Simulation summary

Crystal, Space group, Functional, Shear modulus G [GPa], Young's modulus (Y) [GPa]
tetragonal CuZnBeAlTe₄, "I-4, no. 82", r2SCAN meta-GGA, 30, 76
cubic LiGa₃Te₅, "P2₁3, no. 198", r²SCAN+rVV10, 19, 48
CaCuBi, P63/mmc, r²SCAN+rVV10, 34, 84
monoclinic Li₄Ca₃Si₂N₆, "C2/c, no. 15", r2SCAN meta-GGA, 83, 195
rhombohedral CoPd, "R-3m, no. 166", r2SCAN meta-GGA, 79, 205
trigonal CsCr₆Te₈, "P-3, no. 147", GGA-PBEsol, 25, 63
cubic Ir₃CuAl₄, "Im-3m, no. 229", r2SCAN meta-GGA, 77, 208
orthorhombic Mo₃ZnSi₅, "Fdd2, no. 43", r2SCAN meta-GGA, 134, 329
orthorhombic ZrMoN₂, "Pnma, no. 62", r2SCAN meta-GGA, 161, 407
monoclinic CuGeSiO₅, "P2₁/m, no. 11", r²SCAN+U+rVV10, 37, 91
orthorhombic chromium molybdate, "Pbcn, no. 60", r2SCAN meta-GGA, 41, 100
tetragonal CaAg₂GeS₄, "I-42m, no. 121", r2SCAN meta-GGA, 10, 29